## ErNiSn [P-62m]
DFT (PBE) results
density: 9.66 g/cm³
states at Fermi level: 0.40 per eV per atom